DFT (PBEsol) run on Nb4Mo8IrRh3 [Cm, monoclinic] finished: density of electronic states g(E) within roughly 0.4 eV on either side of the Fermi level = 1.089 states/eV per atom, highest zone-center phonon frequency of the computed cell = 301.2 cm⁻¹, mixing energy relative to NbMo2Ir and NbMo2Rh in the Ama2 structure = -0.615 meV per atom
r²SCAN+D3(BJ)-ATM run on MgSc2N [P63/mmc], (11-20) surface, 6.4 Å film (remark: doubtful: it includes the strain energy of another functional's geometry) finished: specific surface energy = 1.52 J/m2
r2SCAN meta-GGA run on Co2Pd2Ni3 [Imm2, orthorhombic], (110) surface, slab thickness = 10.4 Å finished: ⟨dNN⟩ = 2.461 angstrom, film thickness (nucleus to nucleus) = 8.615 angstrom, min. internuclear distance = 2.382 angstrom
r2SCAN meta-GGA run on HfTi4NbN6 [P4mm] finished: unit cell dimension a = 3.063 angstrom, unit-cell edge length c = 12.97 angstrom
DFT (PBEsol) run on Be8HfZr3 [Fmmm, orthorhombic] finished: compression modulus = 126 GPa
DFT (PBEsol) run on CoPd2Ni5 [Immm, orthorhombic] finished: mean atomic volume = 11.7 Å^3/atom
DFT (PBEsol) run on ScHf2N3 [P-3m1], (11-20) surface, 9.5 Å film finished: work function φ = 3.05 eV
WC run on PdZrAs2, thin (100)-oriented layer, ~8 Å thick, indexed on the ordered crystal's axes finished: density of electronic states g(E) within roughly 0.2 eV on either side of the Fermi level = 0.673 states/eV per atom